compound  symmetry  case  method  remark  result
COOH(ads) → COH(ads) + O(ads) on the Ni(111) surface  -  -  r²SCAN+rVV10//rev-vdW-DF2  not checked against measurements  energy of reaction with all species adsorbed separately -0.15 eV
As-terminated In0.5Ga0.5As(001) capped with Al2O3  -  As atom (bonded to 1 Al at 2.44 Å, 1 As at 2.49 Å, 1 Ga at 2.59 Å and 1 In at 2.70 Å; 4.8 Å from the defect's centre; 1.1 Å into the In0.5Ga0.5As from the interface) at a regular As-As bond with added H (charge +1; 1.4 Å into the In0.5Ga0.5As from the interface) in a stack  HSE06 ΔSCF  atoms' shifts narrowly missed their lab check; one small model of the interface; the alloy is an ordered stand-in  ΔBE(As 3d) vs. the interior average of defect-free In0.5Ga0.5As 0.51 eV
slab model of the orthorhombic Pca21 Hf0.5Zr0.5O2 (001) surface (free-standing, 6 cation layers)  -  polar axis c, Hf and Zr in alternate planes, at +1.5% biaxial strain, bare, faces named by its polarization as cut  r²SCAN on r²SCAN+rVV10 geometries  not checked against measurements; the film left that phase as it relaxed, and what it became depends on the search  slab excess energy over the equally strained bulk, divided by the combined area of both faces 1.614 J m-2; total energy referenced to the zero-strain bulk monoclinic phase (space group P21/c) 527.5 meV per cation; E_vac at the face with positive polarisation charge referenced to E_vac at the face with negative polarisation charge 0.00 eV
bare Ru(0001)  -  Cl atom (in ClGe; bonded to Ge) of reacted GeCl4 (split into ClGe (on Ru) and 3 × Cl (on Ru)), coverage 0.99 per nm²  r²SCAN ΔSCF on r²SCAN+rVV10 geometries  not checked against measurements; other products may be lower; a charge-transfer final state, so the main line may lie higher  chemical shift of the chlorine 2p3/2 binding energy relative to chlorine bonded to germanium in GeCl4 vapour, corrected by adding the work function of the adsorbate-free surface -3.24 eV; electronic relaxation part of the work-function-corrected chlorine 2p3/2 XPS shift vs. Cl attached to Ge in GeCl4 vapour (Φ of the adsorbate-free surface added) -2.56 eV
oxygen vacancy (V_O) in amorphous indium gallium zinc oxide with In:Ga:Zn = 3:2:1  -  mean across sites  HSE06 (relaxed in HSE06)  a learned potential made the glass; probably too shallow; leaves out levels buried in the valence band, so may be too shallow; some of its traps are shallow in r2SCAN, and may ionise in a larger cell  occupied defect-state KS energy minus CBM energy, charge 0 -1.22 eV
gas-phase ionizing electron–Ga(O2CH)2 collision yielding Ga(O2CH) + O2CH⁺ + 2e (fragment ion rearranged)  -  -  CCSD(T)//ωB97X-D3(BJ)  not checked against measurements  thermodynamic threshold energy at 0 K 9.91 eV
gaseous CoCl2(NHMe2)  -  name: dichloro(dimethylamine)cobalt  B2GP-PLYP-D3(BJ)//ωB97X-D3(BJ)  not checked against measurements  vertical ionization potential 9.34 eV; adiabatic ionisation potential (AIP) 9.01 eV; VEA 1.51 eV; electron affinity (adiabatic, anion in loosely held pieces) 1.68 eV; anion VDE (anion is a weakly bound complex of fragments) 3.12 eV
the aqueous oxidation of the Si-H bond of Si(NH2)3-H (a cluster model of hydrogen-rich nitride or polysilazane) by HO2⁻  -  3 further explicit waters, etchant at 1 mol/L, multistep oxidation  ωB97M-V/SMD//B3LYP-D4  this method missed its lab check; probably too high, as this functional overestimates saddles with a long O-O bond  Gibbs free energy barrier at 25 °C (largest rise from the reactants or any preceding minimum) 69.2 kJ mol⁻¹; base-10 logarithm of the per-bond Eyring rate in s⁻¹ at 25 °C and an etchant concentration of 1 mol L⁻¹ 0.7; Eyring log(k2/M⁻¹ s⁻¹) per bond at 25 °C and infinite dilution 0.7
gas-phase dissociative ionization e⁻ + SiMe2(OMe) → SiMe(OMe) + CH3⁺ + 2 e⁻  -  -  CCSD(T)//ωB97X-D3(BJ)  not checked against measurements  thermodynamic threshold energy at 0 K 11.96 eV
tungsten as an impurity at the Σ = 11 (332) symmetrical tilt boundary about [1-10] in b.c.c. molybdenum  -  Mo-site substitution, solute areal density 1.07 nm⁻²  r2SCAN  the solute's site lies off the boundary plane  minimum W–Mo separation 2.72 Å; Bader charge of the W solute -0.17 e; segregation-induced normal expansion of the grain boundary, relative to the undecorated boundary 0.00 Å
C adatom on Si-terminated C54-TiSi2(111) with 13.2 preadsorbed Si atoms per nm²  -  periodic surface cell of 1.36 square nanometres  optB88-vdW//rev-vdW-DF2  the same calculation in rev-vdW-DF2 missed its lab check on clean surfaces; the surface itself rearranges; the search may have missed a lower arrangement of the layer  change in E_ads with respect to the pristine surface (positive = less strongly bound) -0.08 eV
CH4(ads) on CoSi2(110) with Co/Si termination  -  -  rev-vdW-DF2  this method missed its lab check  binding energy to the surface (negative if bound) -0.14 eV
GaN in the wurtzite structure  -  (0001)-oriented film, -1% biaxial strain  LDA  not checked against measurements  longitudinal acoustic velocity along c (open circuit) 8.27 km s⁻¹
aqueous ligand substitution [Ta(O2)2(OH)2(H2O)]⁻ + H2O2 → [Ta(O2)3(H2O)2]⁻ + H2O  -  ligand, in any protonation state: peroxide  r²SCAN-D4/SMD//B3LYP-D4 with no outer waters  not checked against measurements, and ωB97M-V/SMD's mean absolute error on binding constants is 8.1 log units  common logarithm of the reaction equilibrium constant at 25 °C -0.2
cubic metallic rhodium  Fm-3m  freestanding NW (wire axis ∥ [111], D = 1.06 nm), 42 atoms per period  RPBE on rescaled r²SCAN geometries  not checked against measurements  energy ΔE above the bulk crystalline phase (T = 0 K) 0.750 eV atom⁻¹; (E − E_bulk)/A at 0 K (A the nominal surface area) 2.25 J m-2
gas-phase dissociative ionization e⁻ + mmp → Me2CO⁺ + CH2OMe + 2 e⁻  -  parent molecule: 1-methoxy-2-methyl-2-propoxyl radical  B2GP-PLYP-D3(BJ)//ωB97X-D3(BJ)  not checked against measurements  thermodynamic threshold energy at 0 K 9.48 eV